Task: estimate the rVV10 result for C16H4Cl4N4 [P-1] (-0.5% biaxial strain in the (001) plane) (remark: doubtful).
Answer: directionally averaged hole effective mass (harmonic mean) 1.132 m_0

Task: estimate the HSE06+D3(BJ) result for C2H18CdN2O12S2 [P-1, triclinic] (remark: doubtful).
Answer: directionally averaged hole effective mass (harmonic mean) 3.533 m_0

Task: estimate the SCAN result for GeTiO3 [P4mm, tetragonal] (at p = 16 GPa).
Answer: directionally averaged hole effective mass (harmonic mean) 0.537 m_0

Q: What does HISS give for gamma-WO3 (remark: doubtful)?
A: The directionally averaged hole effective mass (harmonic mean) is 1.548 m_0.

Q: What does r²SCAN give for ZnNbVO6 [Cm, monoclinic] (under uniaxial strain of +2% in the [100] direction, other dimensions fixed)?
A: The directionally averaged hole effective mass (harmonic mean) is 1.686 m_0, the energy difference ΔE with respect to the unstrained lattice is 2.324 meV per atom and the σ (uniaxial, tension positive) is 3.613 GPa.

Task: estimate the GGA-PBEsol result for Y6IrO12 [R-3, rhombohedral] (uniaxial strain ε = +4.5% along [0001]) (remark: doubtful).
Answer: directionally averaged hole effective mass (harmonic mean) 3.145 m_0

Q: What does r²SCAN give for Nb2Ir2GaBi [I-42d] (on the lattice of Nb2Co2GaBi) (remark: doubtful)?
A: The directionally averaged hole effective mass (harmonic mean) is 0.420 m_0.

Q: What does r²SCAN give for HfSn2SiO8 [Pmmm]?
A: The directionally averaged hole effective mass (harmonic mean) is 2.045 m_0.

Q: What does GGA-PBEsol give for AgZnGaS3 [Cm] (+2% biaxial strain in the (001) plane, other dimensions held) (remark: doubtful)?
A: The directionally averaged hole effective mass (harmonic mean) is 1.110 m_0.

Task: estimate the PBEsol+D3(BJ) result for zinc-blende BeS [F-43m] (+2% biaxial strain in the (001) plane).
Answer: directionally averaged hole effective mass (harmonic mean) 0.463 m_0, energy difference ΔE with respect to the unstrained lattice 5.394 meV per atom and direction-averaged in-plane stress σip (positive for tension) 3.251 GPa

Task: estimate the r²SCAN result for Cs2RbTaS2Se2 [P2, monoclinic].
Answer: directionally averaged hole effective mass (harmonic mean) 1.901 m_0 and E − E(Fmm2 ordering) -2.431 meV per atom

Task: estimate the r²SCAN result for GaAl3P3As [Pm, monoclinic].
Answer: directionally averaged hole effective mass (harmonic mean) 0.296 m_0

Q: What does vdW-DF2 give for BaLa2O4 [Cmcm, orthorhombic] (uniaxial strain ε = +1.5% along [100]) (remark: doubtful)?
A: The directionally averaged hole effective mass (harmonic mean) is 1.852 m_0.

Task: estimate the HLE17 result for NaCaSbCl6 [P312, trigonal] (remark: doubtful).
Answer: directionally averaged hole effective mass (harmonic mean) 2.259 m_0

Q: What does r2SCAN+D3(BJ) give for In2Se5 [Cc, monoclinic] (uniaxial strain ε = -3% along [100])?
A: The directionally averaged hole effective mass (harmonic mean) is 1.128 m_0, the energy difference ΔE with respect to the unstrained lattice is 4.222 meV per atom and the σ (uniaxial, tension positive) is -1.627 GPa.

Task: estimate the r²SCAN result for CdAl4Sb4Se [R3m] (-1.2% uniaxial strain along [11-20]).
Answer: directionally averaged hole effective mass (harmonic mean) 0.228 m_0, energy difference ΔE with respect to the unstrained lattice 1.070 meV per atom and σ (uniaxial, tension positive) -0.954 GPa

Q: What does r2SCAN-L give for BAl2P2As [P3m1, trigonal]?
A: The directionally averaged hole effective mass (harmonic mean) is 0.336 m_0.

Task: estimate the HSE06+D3 result for C12H10Cl2HgN2O4 [P-1, triclinic] ((001) biaxial strain, ε = -1.5%) (remark: doubtful).
Answer: directionally averaged hole effective mass (harmonic mean) 2.657 m_0

Q: What does GGA-PBEsol give for tetragonal scheelite BiVO4 ((001) biaxial strain, ε = +0.8%)?
A: The directionally averaged hole effective mass (harmonic mean) is 1.134 m_0, the energy difference ΔE with respect to the unstrained lattice is 1.091 meV per atom and the direction-averaged in-plane stress σip (positive for tension) is 1.718 GPa.

Task: estimate the GGA-PBEsol result for ZnAl2O4 spinel [Fd-3m, cubic] (uniaxial strain ε = +1% along [110]) (remark: doubtful).
Answer: directionally averaged hole effective mass (harmonic mean) 0.938 m_0

Task: estimate the HSE06+D3 result for C7H6Cl4N2O2 [Cc, monoclinic] (at p = 8 GPa) (remark: doubtful: two programs disagree under rVV10).
Answer: directionally averaged hole effective mass (harmonic mean) 4.415 m_0

Task: estimate the GGA-PBEsol result for H6InGaN2F6 [Cm, monoclinic] ((001) biaxial strain, ε = -1%) (remark: doubtful).
Answer: directionally averaged hole effective mass (harmonic mean) 4.149 m_0

Q: What does r²SCAN give for Cu2TiSe2Te [Imm2] (-3% biaxial strain in the (001) plane)?
A: The directionally averaged hole effective mass (harmonic mean) is 0.499 m_0, the energy difference ΔE with respect to the unstrained lattice is 8.422 meV per atom and the direction-averaged in-plane stress σip (positive for tension) is -1.839 GPa.

Task: estimate the GAM result for HfGe2SiO8 [Pmmn].
Answer: directionally averaged hole effective mass (harmonic mean) 1.639 m_0